We ran PET-OMat-S (machine-learned potential) on tetragonal GeLi8 (I4/mmm) and found that its G_Hill is 6.75 GPa, its VRH Young's modulus is 18.15 GPa, its elastic modulus C11 is 38.61 GPa, its elastic modulus C12 is 4.21 GPa, its elastic modulus C13 is 11.57 GPa and its elastic modulus C33 is 44.81 GPa.